columbite-type MgV2O6 (Pbcn)
functional: r2SCAN
shear modulus: 66.8 GPa
Young's modulus: 175 GPa
Poisson ratio: 0.31
density: 4.07 g/cm³
hydrostatic bulk modulus: 148 GPa
universal anisotropy index: 0.59

TiRh6Ge (P4/mmm)
functional: r2SCAN
shear modulus: 108 GPa
Young's modulus: 283 GPa
Poisson ratio: 0.31
density: 11 g/cm³
hydrostatic bulk modulus: 248 GPa
universal anisotropy index: 1.4

InRhZr<sub>2</sub> (No. 123)
functional: r2SCAN
shear modulus: 48.9 GPa
Young's modulus: 129 GPa
Poisson ratio: 0.32
density: 8.38 g/cm³
hydrostatic bulk modulus: 121 GPa
universal anisotropy index: 0.08

Au<sub>5</sub>La (No. 216)
functional: r2SCAN
shear modulus: 18.2 GPa
Young's modulus: 51.9 GPa
Poisson ratio: 0.43
density: 15.3 g/cm³
hydrostatic bulk modulus: 121 GPa
universal anisotropy index: 0.06

C<sub>2</sub>PSbTi<sub>4</sub> (No. 187)
functional: r2SCAN
shear modulus: 94.1 GPa
Young's modulus: 238 GPa
Poisson ratio: 0.26
density: 5.57 g/cm³
hydrostatic bulk modulus: 166 GPa
universal anisotropy index: 0.34

PtRhRu<sub>2</sub> (No. 99)
functional: r2SCAN
shear modulus: 171 GPa
Young's modulus: 432 GPa
Poisson ratio: 0.26
density: 14.8 g/cm³
hydrostatic bulk modulus: 304 GPa
universal anisotropy index: 0.26

Pt<sub>6</sub>Ti<sub>5</sub>Zn (No. 71)
functional: r2SCAN
shear modulus: 87.0 GPa
Young's modulus: 229 GPa
Poisson ratio: 0.32
density: 13.5 g/cm³
hydrostatic bulk modulus: 207 GPa
universal anisotropy index: 0.63

Hf6Pt7Al16 (Fm-3m)
functional: r2SCAN
shear modulus: 90.6 GPa
Young's modulus: 229 GPa
Poisson ratio: 0.26
density: 10.2 g/cm³
hydrostatic bulk modulus: 161 GPa
universal anisotropy index: 0.18